Computed values

* interstitial C near the interface of SiO2 on 4H-SiC(1-100), 0.1 Å into the amorphous SiO2 from interface 1, bonded to 1 C + 1 O + 1 Si at charge +2, bonded to 1 C + 3 Si at charge -2: HSE06 (remark: one site in one model; a metastable level; this method missed its lab check) defect level (+2/+1) above EV of 4H-SiC 1.02 eV, E_CBM − ε(+2/+1) in 4H-SiC 2.12 eV, ε(+2/+1) − E_VBM, a-SiO2 3.17 eV, E_CBM(a-SiO2) − ε(+2/+1) 4.30 eV